Simulation summary

HLE17 run on SnWSe4 [No. 10] finished: density of states within about 0.4 eV of the Fermi level = 0.476 states/eV per atom